| Crystal | System | Functional | Remark | E$_{a}$ from the adsorbed state [eV] |
|---|---|---|---|---|
| HfO$_{2}$ (amorphous, bare surface) | reaction HfCl4 → HfCl3* + Cl*, surface cell area 1.19 nm² | HSE06-D3(BJ)//r2SCAN+rVV10 | r2SCAN+rVV10 missed its lab check on barriers; an unconfirmed saddle; one patch of a glass that a learned potential made; other bonds change too; the adsorbed molecule has a nearly broken bond | 0.04 |